First-principles data

r2SCAN on HSE06 geometries gives F on the O site neighboring a N interstitial defect (F_O–Nᵢ) in m-HfO₂ (charge +1, spin 1/2, on the O site with 3 Hf at a mean 2.08 Å, about C1 symmetry, nucleus: O with 3 Hf at 2.04 to 2.14 Å, 2.5 Å from the atom with the most spin) (remark: this charge is never the stable one; in a test radical the isotropic part was over 25% off the all-electron value) an isotropic ¹⁷O hyperfine coupling a of -17.8 MHz and an axial ¹⁷O hyperfine coupling b (A∥ = a + 2b) of -10.0 MHz.
DD-PBE0 on HSE06 geometries predicts that Au on Si's site in α-quartz SiO2 (P3221) (charge +1, spin 1, about C1 symmetry, nucleus: O with 2 Si at 1.60 to 1.63 Å, 4.17 Å from the atom with the most spin) has an isotropic ¹⁷O hyperfine coupling a of -0.61 MHz, an axial ¹⁷O hyperfine coupling b (A∥ = a + 2b) of -4.31 MHz, a quadrupole coupling eQVzz/h of ¹⁷O of -4.79 MHz and a net spin on the atom (in its Voronoi cell) of 0.044 electrons.
r2SCAN on HSE06 geometries gives a vacancy on the O sublattice (VO) in θ-Al₂O₃ (charge +1, spin 1/2, on the O site with 3 Al at a mean 1.83 Å, about Cs symmetry, nucleus: O with 3 Al at 1.76 to 1.89 Å, 3.45 Å from the atom with the most spin, mean of 2 alike) (remark: this charge is never the stable one; in a test radical the isotropic part was over 25% off the all-electron value) an isotropic ¹⁷O hyperfine coupling a of -10.7 MHz and an axial ¹⁷O hyperfine coupling b (A∥ = a + 2b) of -2.41 MHz.